DFT results

r2SCAN gives the interstitial-type Frank partial dislocation in GaAs in F-43m (Burgers vector 1/3⟨111⟩, line along ⟨110⟩, fault plane (111), core structure: 5/7 ring, with every atom fourfold, dipole array with cores 20 Å apart) (remark: not checked against measurements) a (ΔV/V_bulk)_min of the atomic Voronoi cells at the Ga core of -10.3 % and a maximum change in atomic Voronoi volume relative to bulk at the Ga core of 10.9 %.